Simulation summary

We ran HISS on the O-decorated V_N near the interface between HfO2 and GaN(0001) (1.5 Å from the HfO2/Ga-face GaN(0001) interface (interface 1), on the GaN side) (remark: one site in one model; the defect moves or rebonds away from this site; includes a wider rearrangement of the stack; its depth differs with its charge; not checked against measurements) and found that its binding energy (positive if bound) relative to a free O atom (Fermi level at the CBM of GaN) is 7.04 eV. When the O-decorated V_As near the interface between Al2O3 and cation-terminated In0.5Ga0.5As(001) (d = 2.0 Å into In0.5Ga0.5As, measured from interface 1 (Al2O3 on the upper, cation-terminated (001) face of In0.5Ga0.5As)) is calculated with HISS (remark: one site in one model; includes a wider rearrangement of the stack; not checked against measurements), the binding energy (positive if bound) relative to a free O atom (charge +1 before and after) is 5.67 eV, the binding energy (positive if bound) relative to a free O atom (charge 0 before and after) is 5.30 eV, the binding energy (positive if bound) relative to a free O atom (charge -1 before and after) is 5.21 eV, the binding energy (positive if bound) relative to a free O atom (Fermi level at the VBM of In0.5Ga0.5As) is 5.67 eV, the binding energy (positive if bound) relative to a free O atom (Fermi level at mid-gap of In0.5Ga0.5As) is 5.67 eV and the binding energy (positive if bound) relative to a free O atom (Fermi level at the CBM of In0.5Ga0.5As) is 5.65 eV. When the nitrogen-vacancy–oxygen complex near the interface of Si3N4-capped polar GaN (1.4 Å from the Si3N4/Ga-face GaN(0001) interface (interface 1), on the GaN side) is calculated with HISS (remark: one site in one model; not checked against measurements), the binding energy (positive if bound) relative to a free O atom (charge +1 before and after) is 8.08 eV, the binding energy (positive if bound) relative to a free O atom (Fermi level at the VBM of GaN) is 6.36 eV and the binding energy (positive if bound) relative to a free O atom (Fermi level at mid-gap of GaN) is 8.08 eV. We ran HISS on the O-decorated V_N near the interface between Al2O3 and GaN(0001) (1.5 Å from the Al2O3/Ga-face GaN(0001) interface (interface 1), on the GaN side) (remark: one site in one model; its depth differs with its charge; not checked against measurements) and found that its binding energy (positive if bound) relative to a free O atom (charge -1 before and after) is 7.00 eV and its binding energy (positive if bound) relative to a free O atom (Fermi level at the CBM of GaN) is 7.00 eV. We ran HISS on the sulfur vacancy with an added oxygen atom near the interface of amorphous SiO2 deposited on monolayer MoS2 (1.5 Å inside the MoS2 monolayer, measured from interface 1) (remark: one site in one model; a nearby site is lower; a lower state of another sort isn't counted; includes a wider rearrangement of the stack; not checked against measurements) and found that its binding energy (positive if bound) relative to a free O atom (Fermi level at the CBM of monolayer MoS2) is 5.63 eV. We ran DFT (r2SCAN) on an N-vacancy center plus extra O in the near-interface region of the Si3N4/Si(001) structure (a-Si3N4 side of interface 1, d = 0.3 Å) (remark: one site in one model; a nearby site is lower; a lower state of another sort isn't counted; the defect moves or rebonds away from this site; includes a wider rearrangement of the stack; its depth differs with its charge; not checked against measurements) and found that its binding energy (positive if bound) relative to a free O atom (charge +1 before and after) is 10.88 eV.